Computed values

compound & space group & system & theory & remark & true compressive stress at 14% compression [GPa] & true compressive stress at 16% compression [GPa] & true compressive stress at 18% compression [GPa] & true compressive stress at 20% compression [GPa] & true compressive stress at 22% compression [GPa] & true compressive stress at 24% compression [GPa] \\
\hline
TiAl & P4/mmm & L10 structure, in compression along [110], other stresses relaxed & r2SCAN & past the first instability in r2SCAN & 36.4 & 45.2 & 56.5 & 68.0 & 82.1 & 97.9 \\